Computed values

clean Ni(111), ordered monolayer of the alkyne C10H18 (R-C≡CH → RCC* + ½ H2, R = octyl), 1-molecule cell, 4.81 molecules/nm² / rev-vdW-DF2 / number of gauche bonds in the tails: 0 per cell / mean number of bonds to the surface: 6 per molecule / mean bond length from the molecule's C to the surface's Ni: 1.98 Å
zircon (ZrSiO₄), Al_Si center, charge +1, spin 1, about C2 symmetry, nucleus: Zr with 8 O at 2.06 to 2.30 Å, 2.22 Å from the atom with the most spin, mean of 2 alike / DD-PBE0 on HSE06 geometries (remark: a lower, rearranged state exists) / net spin on the atom (in its Voronoi cell): -0.010 electrons
amorphous In-Ga-Zn oxide (In:Ga:Zn = 2:1:3), In atom (bonded to 6 O; to 5 O without the defect; 2.72 Å from the defect) at interstitial H (charge -1; as a hydroxyl; nearest metals Zn at 2.5 Å, Zn at 2.6 Å, Zn at 2.6 Å, Ga at 2.7 Å and In at 2.7 Å) / r²SCAN (remark: such values missed their lab check, which had only other elements; a learned potential made the glass; it may ionize in a larger cell; metals trap two of the electrons, and in HSE06 such forms are almost never as stable as charge +1) / quadrupole coupling C_Q of ¹¹⁵In: 279 MHz / field-gradient asymmetry η: 0.14
β-Si₃N₄ (0001) facet functionalized with NH₂ at 6.0/nm² and NH at 6.0/nm², Hf atom (in a molecule with no bond to the surface; bonded to 3 N and 5 C) of intact adsorbed HfCp(NMe2)3, adsorption density 0.67 nm⁻² / r2SCAN+rVV10 / shortest bond length Hf-N: 2.03 Å / longest bond length Hf-N: 2.06 Å / shortest bond length Hf-C: 2.50 Å / longest bond length Hf-C: 2.56 Å / height above the adsorbate-free surface's top heavy atom: 4.1 Å
an extra O atom in amorphous Ta4N5, in one cell, at the most stable site, with nearby atoms Ta 1.95, Ta 2.15, Ta 2.36 Å away, without zero-point energy / r²SCAN (remark: not checked against measurements; a most stable site has a host atom moved to another place, and a lower one may have been missed; a learned potential made the glass) / solution energy at the most stable site (per atom, from triplet O2 gas): -4.36 eV
amorphous Al2O3 on amorphous InGa3Zn2O8, Zn atom (bonded to 4 O at 1.89 to 2.10 Å; 1.3 Å from the defect's centre; 2.1 Å into the amorphous InGa3Zn2O8 from the interface) at a Ga vacancy with added H (charge -2; 1.6 Å into the amorphous InGa3Zn2O8 from the interface) in a stack / HSE06 ΔSCF (remark: atoms' shifts narrowly missed their lab check; one small model of the interface; includes a wider rearrangement of the stack; atoms move off their sites) / core-level Zn 2p binding-energy shift (relative to the same atom without the defect): -1.41 eV
reaction of BI₂CH₃ with HI to form BI₃ and CH₄ in the gas phase / ωB97X-D3(BJ) / reaction entropy at 298 K and 1 bar: -25.3 J/(mol K) / zero-point contribution to the reaction enthalpy: 7.9 kJ/mol
V_O–H complex near the a-Hf₀.₅Zr₀.₅O₂/a-SiO₂ interface, at a depth of 0.3 Å in amorphous Hf₀.₅Zr₀.₅O₂ from interface 1 / TASK (remark: one site in one model; a metastable level in HSE06; the same calculation in HSE06 missed its lab check) / transition level above valence band of amorphous Hf0.5Zr0.5O2 (+1/0): 4.38 eV
hexagonal lanthanum sesquioxide (space group No. 164), F_O–Si_La pair, charge +2, at a 6-fold site of O, Cs symmetry, atom: the defect's F, with 5 La and 5 O as neighbours / r²SCAN / on-site force constant (stiffest axis, with all other atoms held): 5.10 eV/Å² / on-site force constant (middle axis, with all other atoms held): 2.82 eV/Å² / on-site force constant (softest axis, with all other atoms held): 2.68 eV/Å²
interstitial Ni in amorphous Ta₂O₅, q = +2, midgap Fermi level, mean over the most stable site in each supercell / HSE06 on r2SCAN geometries (remark: not checked against measurements; a learned potential made the glass) / solution energy (against a free Ni atom): -5.11 eV
gas-phase reaction Ir(Me-amd)(CO)₂ + CH₄ → IrH(Me-amd)(CH₃)(CO)₂, Me-amd: N,N'-dimethylacetamidinate / PW6B95-D3(BJ)//ωB97X-D3(BJ) (remark: the same calculation in ωB97M-V missed its lab check on activation energies) / activation enthalpy at 298 K (from separated reactants, singlet path): 160.3 kJ/mol
cubic Nb₃Al (triniobium aluminide) (space group No. 223), free-standing 0.98 nm thick (100) film, 7-layer slab, Al/Nb-terminated on both sides / PBEsol on rescaled r2SCAN geometries (remark: this method missed its lab check on elements' work functions) / work function: 4.33 eV
aqueous-phase hydrolysis of the Si-O linkage by water in the Si(OSiH₃)(OH)₂-OSiH₃ cluster representing SiO₂, +6 explicit H2O, pure H2O, associative, not the lowest path found / r2SCAN-D4/SMD//B3LYP-D4 (remark: this method missed its lab check) / Gibbs energy barrier at 25 °C (largest rise from the reactants or any minimum reached first): 64.8 kJ/mol
Mo (molybdenum) (space group No. 229), ordered alloy with Zr on 1 of 16 Mo sites, Mo₁₅Zr cell in Pm-3m, no net charge, uniaxial-stress tension in [100], other stress components zero / GGA-PBEsol / true tensile stress (at 12.5% tensile strain): 27.7 GPa / true tensile stress (at 15% tensile strain): 27.0 GPa
α-aluminum(III) oxide (space group No. 167), Cl_O–N_O pair, defect charge +1, electron spin 1/2, point symmetry ~C1 / r2SCAN on HSE06 geometries / net spin on all the Al atoms: 0.03 electrons / net spin on all the Cl atoms: 0.06 electrons / net spin on all the N atoms: 0.80 electrons / net spin on all the O atoms: 0.12 electrons
a Ga dangling bond (backed by three N) with added F near the interface of Si3N4 on the polar faces of Al0.25Ga0.75N, 0.6 Å into the Al0.25Ga0.75N from interface 1, the metal face, (0001), of Al0.25Ga0.75N against Si3N4 / HSE (remark: one site in one model; the site was built around H, so may be tight; a lower structure may be missing; the passivant also bonds to other atoms; not checked against measurements) / binding energy (positive if bound) relative to a free F atom (charge 0 before and after): 6.13 eV / binding energy (positive if bound) relative to a free F atom (Fermi level at mid-gap of Al0.25Ga0.75N): 5.11 eV